Computed values

Formula	Symmetry	Case	Method	Result
HfCuSiAs	P4/nmm	(100)-oriented surface, 7.2-Å-thick slab	r2SCAN	density of states within about 0.2 eV of the Fermi level 0.409 states/eV per atom
Pt8Al21	I4_1/a	cobalt dopant on a platinum site (Co_{Pt}) (10-fold site), on 1 of 16 sublattice sites	BLYP	density of states within about 0.4 eV of the Fermi level 0.219 states/eV per atom
InGa2B2P5	R3m	-	r²SCAN+D3(BJ)-ATM	volume 18 Å³ per atom
HgIn4P4S	R3m	germanium dopant on an indium site (Ge_{In}) (site 2 of 4), on 1 of 16 sublattice sites	r2SCAN	lattice constant a 4.172 Å; lattice constant c 51.10 Å; mean distance from the doped site to its 4 nearest neighbours 2.428 Å; change in volume per atom -0.557 %